{"formula": "SrCaCrReO6", "sg": "F-43m", "xc": "PBE+U", "remark": "doubtful: it includes the strain energy of another functional's geometry", "E_mix (ref. Sr2CrReO6 and Ca2CrReO6, both Fm-3m) [meV atom⁻¹]": 2.096}